DFT results

[rev-vdW-DF2] SiI₂N(CH₃)₂* → N(CH₃)₂* + SiI₂* on Si-terminated Mo₅Si₃(110) (remark: this method missed its lab check): activation energy from the adsorbed reactant = 0.51 eV
[r²SCAN ΔSCF on r²SCAN+rVV10 geometries] 0.5 ML O(3-fold hollow)/Mo(110)-(2×1), Hf atom (in C12H30HfN3; bonded to 3 N, and to 2 O of the surface) of reacted Hf(NEt2)4 (split into C12H30HfN3 (on O) and C4H10N (on Mo)), coverage 0.55 per nm² (remark: its lab check passed, but had no case like this; its calibration, in a metal, may not carry over; other products may be lower; less sure for a transition metal in a compound): Hf 4f7/2 core-level binding energy relative to E_F (calibrated against one experimental peak) = 15.71 eV
[hybrid DFT (HSE06)] rutile SnO2 [P42/mnm], interstitial Ni, charge +2, 2 unpaired electrons: on-site IFC of Ni (softest axis) = 7.1 eV/Å², on-site force constant of Ni along the intermediate principal axis = 13.6 eV/Å², Ni self-force constant along the stiffest principal axis = 34.7 eV/Å²
[DFT (r2SCAN)] cubic diamond (C), substitutional As neighboring H at an interstitial site (As_C–Hᵢ), net spin 1 μB at charge +1 and 0 μB at charge 0, in a metastable form at charge 0 (remark: the pair isn't bound at some charges; this method missed its lab check): donor level (+/0) above E_v = 2.25 eV, donor level (+/0) below E_c = 2.11 eV
[DD-r²SCAN] α-Al2O3 [R-3c], C on Al's site next to Y on Al's site, in its lowest form at each charge (remark: not checked against measurements): acceptor level (0/-) above E_v = 6.18 eV, d(E_T − E_V)/dp, 0/-1 level = 11 meV/GPa, d[E_C − ε(0/-1)]/dP = 40 meV/GPa
[RPBE on rescaled r²SCAN geometries] Al₃Os₂ [I4/mmm], isolated 2.12 nm thick (001) slab, 15 atomic layers, both faces Al-terminated and cut 1.26 Å above the next Os layer (remark: not checked against measurements): energy per atom relative to the bulk crystal at 0 K = 0.113 eV/atom, excess energy per unit nominal surface area at 0 K = 1.37 J/m^2
[r²SCAN ΔSCF on r²SCAN+rVV10 geometries] hydroxylated cubic bixbyite Y₂O₃(111) (3.1 bridging OH/nm²), N atom (in C6H18N3Ti; bonded to 2 C and Ti, and to Y of the surface; one of 2 alike) of the adsorbed product of the step O-H* + Ti(NMe2)4 → O-Ti(NMe2)3* + HNMe2, coverage 0.52 per nm² (remark: not checked against measurements; the product may have lower forms): ΔE_B(N 1s) relative to N bound to 2 C and Ti in TDMAT vapor = -0.58 eV, initial-state part of the N 1s shift (relative to N bonded to 2 C and Ti in gaseous Ti(NMe2)4) = 0.25 eV, final-state (screening) part of the N 1s shift (relative to N bonded to 2 C and Ti in gaseous Ti(NMe2)4) = -0.83 eV
[hybrid DFT (HSE06)] ordered Mg0.5Zn0.5O [Pmc21, #26], substitutional boron impurity at the zinc site, alloy with an ordered atomic arrangement: minimum B–O interatomic distance in charge state +1 = 1.53 Å, Δr(B) from the lattice site, q = +1 = 0.02 Å
[HSE06-D3(BJ)//r²SCAN+rVV10 with a ωB97M-V cluster correction] Si(111), with one H on each top Si atom, etch step (*Si)3Si(CH3) + H2O(g) → (*Si)2Si(CH3)(OH) + *SiH (H2O breaking the Si-Si back bond), 1.15 nm² cell (remark: r2SCAN+rVV10 missed its lab check on barriers): ΔE‡ relative to the adsorbed reactants = 2.16 eV, saddle-point energy relative to the separated-reactant asymptote = 2.05 eV, ΔE‡_rev = 1.86 eV
[r²SCAN+rVV10] lone Pt adatom at a square-microfaceted A step on Al(111) (remark: this method missed its lab check on metal adatoms; one such structure, met by chance): ΔE_ads relative to the free atom, after incorporation into or rearrangement of the surface = -7.981 eV
[hybrid DFT (HSE06)] Se_S–V_S complex with both defects in the same S plane of free-standing monolayer 2H-WS₂ (remark: not checked against measurements): complex binding energy (energy released on pairing) for neutral defects = 0.01 eV
[HSE06 on r²SCAN geometries] nickel interstitial in amorphous ZrO₂, charge +1, Fermi level at mid-gap, mean over cells' lowest sites (remark: not checked against measurements; a learned potential made the glass): solution energy relative to an isolated Ni atom = -3.75 eV